Computed values

Formula & Space group & System & Functional & G_VRH [GPa] & VRH Young's modulus [GPa] & Single-crystal elastic constant C11 [GPa] & Single-crystal elastic constant C12 [GPa] & Single-crystal elastic constant C13 [GPa] & Single-crystal elastic constant C33 [GPa] \\
\hline
Sr₂InBi₅ & I4/mmm & lattice parameters set to Ca₂InBi₅ values & PET-OMat-S (machine-learned potential) & 14.77 & 40.27 & 65.29 & 42.02 & 40.38 & 66.92 \\